GeSi10C [P3m1], -2% (0001) biaxial strain | GFN1-xTB (tight binding) | lowest optical-branch frequency at the BZ center (negative for an imaginary mode): 48.65 1/cm
Nb2PdC [R-3m] | GGA-PBEsol | lowest optical-branch frequency at the BZ center (negative for an imaginary mode): 84.06 1/cm
Mg3InN3 [P4/mmm] | SevenNet-0 (machine-learned potential) | lowest optical-branch frequency at the BZ center (negative for an imaginary mode): 65.22 1/cm
AlVO4 [F-43m], -1% biaxial strain in the (001) plane | LDA | lowest optical-branch frequency at the BZ center (negative for an imaginary mode): -57.08 1/cm
TiNbCN [P-3m1] | GGA-PBEsol | lowest optical-branch frequency at the BZ center (negative for an imaginary mode): 115.8 1/cm | phonon-limited basal-plane resistivity at 300 K: 46.74 uOhm cm | phonon-limited electrical resistivity ρc at 300 K: 61.64 uOhm cm | electron-phonon coupling parameter: 0.377 | electronic mean free path at T = 300 K: 4.998 nm
Ag8SF6 [R-3], +1.5% biaxial strain in (10-10), no Poisson relaxation | GGA-PBEsol | lowest optical-branch frequency at the BZ center (negative for an imaginary mode): 33.21 1/cm
GaIn4P2As3 [Imm2] | r²SCAN | lowest optical-branch frequency at the BZ center (negative for an imaginary mode): 46.46 1/cm
BaAl2AgSi [I4mm] | PET-OMAD-S (machine-learned potential) | lowest optical-branch frequency at the BZ center (negative for an imaginary mode): 103.7 1/cm